Compound; Symmetry; Case; Functional; Remark; Result
α-cristobalite SiO2(101) with 4.9 single silanols per nm²; -; "N atom (in C9H27N3Sn; bonded to H, 2 C and Sn; donating an H bond to O) of reacted Sn(iPr)(NMe2)3 (turned into C9H27N3Sn (with H2 from the slab, on O)), coverage 0.61 per nm²"; PBEsol ΔSCF on r²SCAN+rVV10 geometries; "not checked against measurements; other products may be lower"; core-level N 1s binding-energy shift (relative to N bonded to 2 C and Sn in gaseous Sn(iPr)(NMe2)3) 2.50 eV
2 Ni(CO)4 (g) + 3 SiH2Cl2 (g) → Ni2Si (s) + 2 SiHCl3 (g) + 8 CO (g) + 2 H2 (g); -; -; ωB97M-V with measured sublimation enthalpies and rev-vdW-DF2's formation energy of the solid; this method missed its lab check; reaction enthalpy at 298 K -0.38 eV
reaction Cu(hfac)2* → Cu(CF3C(O)CC(CF3)O)(hfac)* + H* on Al-terminated θ-CuAl2(001) precovered with 15.9 Al per nm²; -; 1.83 nm² cell, hfac: hexafluoroacetylacetonate; harmonic transition-state theory on RPBE//rev-vdW-DF2; "only an estimate, as no saddle converged; may be too fast, as any rise to the separated fragments isn't counted"; log10 of the reaction probability per gas-surface collision at 300 °C -4.3
hydroxylated cubic bixbyite In2O3(111) at a bridging OH coverage of 3.4 per nm²; -; band of the O-H stretch of OH bonded to three In (3 modes per cell) at the reacting site before the step O-H* + HfCl4 → O-HfCl3* + HCl, 1.8 nm² per periodic cell; PBEsol; -; mean bond distance of the stretching bonds 0.974 angstrom
lone Au ad-atom on Ni(111); -; -; RPBE; -; "closest Ni separation at the energetically most favourable adsorption site 2.57 angstrom; Δz from the clean surface's topmost atom, at the most stable binding site 2.11 angstrom; Bader partial charge at the energetically preferred site -0.27 e; size of the adatom's Hirshfeld spin moment at its lowest-energy binding site 0.06 Bohr magnetons; energy in the hcp hollow less that in the fcc hollow 0.027 eV"
bare CoSi2(111), ending in a Si-Co-Si trilayer; -; Si atom (bonded to 2 H, and to Co and Si of the surface) of intact adsorbed SiH2, coverage 0.91 per nm²; PBEsol ΔSCF on r²SCAN+rVV10 geometries; not checked against measurements; Si 2p3/2 CLS relative to Si coordinated to 2 H in an isolated SiH2 molecule, with the pre-adsorption surface work function added -3.84 eV
a free-standing (011) film of 8 cation layers cut from monoclinic (P21/c) ZrO2; -; with 4 H2O taken up on each face per 38 Å² cell; one-shot HSE06 on r²SCAN+rVV10 orbitals and geometries; the same calculation in r2SCAN+rVV10 missed its lab check; "surface energy σ (mean of both faces, relative to the crystal and free H2O at 0 K) -0.38 J m⁻²; adsorption energy per H2O relative to the bare film (negative if favorable) -1.104 eV"
O vacancy in the vicinity of the a-InGaZn4O7/a-HfO2 interface; -; z = 2.7 Å into a-InGaZn4O7 (z = 0 at interface 1), bonding neighbors: 1 Ga, 3 Zn; TASK; "one site in one model; one charge is only metastable; the glass itself may hold the carrier; includes a wider rearrangement of the stack; not converged with the cell's size; a lower structure may be missing; the same calculation in HSE06 missed its lab check"; defect level (+2/+1) above EV of a-InGaZn4O7 2.99 eV
interstitial O in a stack of monoclinic HfO2(010) between W(110) electrodes with 5.6 more O per nm²; -; 1.5 Å from the electrode's outer plane at interface 1, 9.4×10¹³ per cm²; HSE06; one site in one model; "Bader charge transfer from defect to electrode, in electrons gained by the electrode -1.04; charge state of the O atom by Bader charge partitioning -1.25 e"
electron-induced dipolar dissociation of gaseous SiH(NH2)2 into H⁻ and Si(NH2)2⁺; -; -; CCSD(T)//ωB97X-D3(BJ); not checked against measurements; thermochemical onset at 0 K 9.24 eV
beta-Si3N4; -; Bi-on-Si substitution, spin state with total moment 1 μB for defect charge 0 and 0 μB for defect charge -1, metastable form of the defect at charge -1; HSE06; "one charge is never the lowest (negative U); such barriers missed their lab check, and real ones can be far lower"; "classical hole capture barrier at charge -1 from the configuration coordinate diagram 1.45 eV; Marcus hole-capture barrier, q = -1 0.91 eV"
Ba-doped polar orthorhombic Hf0.5Zr0.5O2 (Pca2₁) with Ba on 3.12% of cation sites and charge-compensating vacancies on 1.56% of O sites; -; coherently strained (111) film, 0% biaxial, disorder represented by one Zr16Hf15BaO63 quasirandom cell, single ferroelectric domain, 1-axis long, 3-axis parallel to the fluorite-referenced polarization; r2SCAN; not checked against measurements; "piezoelectric constant e33 -1.37 C/m²; piezoelectric constant e31 -1.85 C/m²; piezoelectric constant e32 -1.79 C/m²; piezoelectric constant e15 -0.31 C/m²; piezoelectric constant e24 0.59 C/m²"
an O vacancy near the interface of monoclinic HfO2(001) on amorphous SiO2; -; 3.5 Å into the monoclinic HfO2 from interface 2, at a site bonded to 3 Hf; HSE06; "one site in one model; this method missed its lab check; includes rebonding"; "vertical level above the valence band of monoclinic HfO2, charge 0 to -1 6.03 eV; Franck-Condon relaxation energy in charge state -1 after the vertical transition from 0 0.66 eV; vertical level above the valence band of monoclinic HfO2, charge -1 to 0 4.39 eV; Franck-Condon relaxation energy in charge state 0 after the vertical transition from -1 0.98 eV; configuration coordinate displacement ΔQ for the 0/-1 transition 5.4 amu^½ Å"
rearranged, fluorinated (10-10) surface of wurtzite ZnO with fluorine on it, after exchange of 3.0 oxygen atoms per square nanometer for 2 F each; -; 1.34 nm² slab cell; r²SCAN+rVV10; a rebuilt layer, which a real surface needn't reach; number of severed backbonds in the slab cell 4
rutile TiO2 with 2 Sc for Ti and 1 O vacancy in 8 formula units; -; lowest arrangement found, (110) film clamped to the lattice of RuO2, space group Imm2, the ideal rutile cell's axes a ≤ b, single domain at 0 K and fixed strain; LDA; "the same calculation in r2SCAN+rVV10 missed its lab check; for one orientation of the dopants; undoped rutile TiO2 comes out much too soft"; "orientationally averaged static dielectric constant 32.7; static dielectric constant perpendicular to the film 19.2; static dielectric constant along a 27.7; static relative permittivity along the b axis 27.7; zero-frequency relative permittivity for E ∥ c 42.9"
the gas-phase dissociative electron attachment e⁻ + BH(NHMe)2 → BH(NHMe)⁻ + NHMe; -; -; PBE0-D3(BJ)//ωB97X-D3(BJ); not checked against measurements; thermochemical onset at 0 K 5.25 eV
reaction H2O* + Cl* → HCl* + OH* on the Ru(0001) surface; -; -; harmonic transition-state theory on RPBE//rev-vdW-DF2; only an estimate, as no saddle converged; "log10 k_fwd (s⁻¹ per site, unit coverages) at 200 °C -1.8; log10 k_fwd (s⁻¹ per site, unit coverages) at 300 °C 0.8; log10 k_fwd (s⁻¹ per site, unit coverages) at 400 °C 2.7; log₁₀(k_−1/s⁻¹), reverse step, per site with θ = 1 for each reacting adsorbate, T = 300 °C 12.7"
rutile TiO2 supercell (16 formula units) containing 1 oxygen vacancy and 2 Al substituting for Ti; -; monodomain (110) epilayer, +2% biaxial strain, most stable arrangement identified, sp. gr. Cm, ideal rutile crystal axes a ≤ b, constant-strain conditions at 0 K; LDA; "the same calculation in r2SCAN+rVV10 missed its lab check; the rutile cell can't hold a distortion that may lower it; for one orientation of the dopants; the cell is polar, so this may be a frozen ferroelectric's response; undoped rutile TiO2 comes out much too soft"; "smallest principal static dielectric constant εs,min 48.3; principal static dielectric constant ε2 (ε1 ≤ ε2 ≤ ε3) 176; highest principal value of the static permittivity tensor 436"
beta-Ga2O3; C2/m, No. 12; complex formed by a H interstitial and a Mg-on-Ga substitution, lowest-energy structure taken separately for each charge; DD-r²SCAN; "the supercell may bias an open shell's anisotropy; not checked against measurements"; "lowest eigenvalue of the elastic dipole tensor in charge state +1, with the Fermi level at the VBM (positive for lattice expansion) 3.2 eV; second-largest principal value of the elastic dipole tensor Pij at q = +1 with the Fermi level at the valence band edge (positive sign for expansion) 7.0 eV; P_max(q = +1, EF = E_VBM), largest eigenvalue of the elastic dipole tensor (positive = expansion) 10.7 eV"
initially bare anatase TiO2(101), after replacing 0.9 O per nm² by S; -; 1.16 nm² slab cell; r²SCAN+rVV10; from a provisional projection; "arithmetic mean of the S-Ti ICOHP over added S atoms bonded to 2 Ti -4.27 eV; average S–Ti ICOBI of added S atoms coordinated to 2 Ti 1.03"
free-standing (010) slab of polar orthorhombic (Pca21) Hf0.5Zr0.5O2 with 7 cation layers; -; adsorbate-free, polar along c, Hf and Zr ordered in alternate layers; r²SCAN+rVV10; not checked against measurements; avg. bond length (cation layer no. 7 from the higher-vacuum-level surface) 2.079 angstrom
rutile SnO2; P42/mnm, No. 136; Sc-on-Sn substitution, charge -1, atom: Sn with 6 O at 2.04 to 2.08 Å, 3.2 Å from the defect; r2SCAN; -; "net Bader charge on Sn in the ground state 2.57 e; Bader charge difference Δq of Sn (defective minus pristine crystal) -0.01 e"
Au2PbP2; Cmcm, No. 63; r2SCAN-relaxed structure, a < c < b; PBEsol + Boltzmann transport with a constant mean free path; not checked against measurements; "Δρ⊥/ρ0 (orbital, averaged over three axes, Bλ = 100 T·nm) 1.7 %; Δρ⊥/ρ0 (orbital, averaged over three axes, Bλ = 1000 T·nm) 39 %; orbital Δρ/ρ (B ∥ I, three-axis average, Bℓ = 100 T nm) 0.66 %; orbital Δρ/ρ (B ∥ I, three-axis average, Bℓ = 1000 T nm) 12 %"
amorphous In-Ga-Zn oxide (In:Ga:Zn = 2:1:1); -; O atom (bonded to 1 In, 1 Ga and 2 Zn at 1.85 to 2.20 Å), defect-free, quenched sample 3; r2SCAN; "such values missed their lab check; a learned potential made the glass"; "¹⁷O NMR quadrupolar coupling parameter C_Q 2.90 MHz; η (EFG) 0.85"
gaseous dichlorodioxomolybdenum (MoO2Cl2); -; "O atom (bonded to Mo; one of 2 alike), isolated molecule"; RPBE ΔSCF on r²SCAN+rVV10 geometries; its lab check passed, but lacked some of these elements; "O 1s CEBE (vs. vacuum, calibrated to one measured line) 538.25 eV; O 1s XPS peak shift in binding energy, referenced to O with 2 bonded H neighbours in H2O vapour -1.65 eV"
Rh; Fm-3m, No. 225; surface step with line direction [011] on the (100) plane, non-reconstructed (11 -1 1) vicinal slab, 1 ML step height, 14.7 Å terrace width; RPBE on rescaled PBEsol geometries; the same calculation in r2SCAN+rVV10 missed its lab check; "step energy per repeat unit along the edge 165 meV; step energy per unit length 60.7 meV/Å"
gaseous Ga(CF3)2; -; name: bis(trifluoromethyl)gallium; binary-encounter-Bethe (BEB) theory on Hartree-Fock orbitals with an ωB97M-V threshold; not checked against measurements; "total electron ionization (EI) cross-section maximum 10.9 Å²; electron ionization (EI) cross-section peak energy 118 eV"
AlF3 on Mo(110); -; -; RPBE//rev-vdW-DF2; the same calculation in rev-vdW-DF2 missed its lab check; "energy of adsorption (negative = exothermic) -1.29 eV; energy of formation from Al(s), HF(g) and H2(g) -4.81 eV"
a-GaZnO (Ga:Zn = 1:1); -; 90 O atoms, no defects, quench #1; r2SCAN; "not checked against measurements; a learned potential made the glass"; "mean O 1s core-level binding-energy shift in the initial-state approximation for the 35 sites coordinated by 2 Ga and 1 Zn, referenced to the mean of all O sites -0.02 eV; mean O 1s core-level binding-energy shift in the initial-state approximation for the 8 sites coordinated by 2 Ga and 2 Zn, referenced to the mean of all O sites 0.03 eV; initial-state contribution to the oxygen 1s binding-energy shift, averaged over the 8 atoms bonded to 3 Ga and referenced to the average of all oxygen atoms 0.22 eV; mean O 1s core-level binding-energy shift in the initial-state approximation for the 10 sites coordinated by 1 Ga and 2 Zn, referenced to the mean of all O sites -0.34 eV; mean O 1s core-level binding-energy shift in the initial-state approximation for the 20 sites coordinated by 1 Ga and 3 Zn, referenced to the mean of all O sites 0.19 eV; initial-state contribution to the oxygen 1s binding-energy shift, averaged over the 3 atoms bonded to 4 Zn and referenced to the average of all oxygen atoms -0.10 eV"
the aqueous equilibrium [Al(H2O)6]³⁺ + C4H5NO4²⁻ ⇌ [Al(C4H5NO4)(H2O)3]⁺ + 3 H2O; -; ligand, in any protonation state: iminodiacetate; DLPNO-CCSD(T)/CBS//B3LYP-D4 plus ωB97M-V/SMD solvation with no outer waters; "the same calculation in ωB97M-V/SMD missed its lab check; the method's mean absolute error on like measurements is 9.5 log units"; decadic logarithm of the complexation constant at 25 °C 32.1
Nb; Im-3m, No. 229; Si diffusing interstitially; optB86b-vdW on r²SCAN geometries; the same calculation in r2SCAN missed its lab check; E_saddle,max − E_sub 3.04 eV
gaseous AgCl(PMe3); -; name: chloro(trimethylphosphine)silver; binary-encounter-Bethe (BEB) theory on Hartree-Fock orbitals with an ωB97M-V threshold; "not checked against measurements; Hartree-Fock's electronic state may differ from DFT's"; "electron collisional ionisation rate coefficient in a Maxwellian plasma with kT_e = 2 eV 7.4e-16 m³/s; electron collisional ionisation rate coefficient in a Maxwellian plasma with kT_e = 3 eV 5.1e-15 m³/s; electron collisional ionisation rate coefficient in a Maxwellian plasma with kT_e = 5 eV 3e-14 m³/s; electron collisional ionisation rate coefficient in a Maxwellian plasma with kT_e = 10 eV 1.4e-13 m³/s"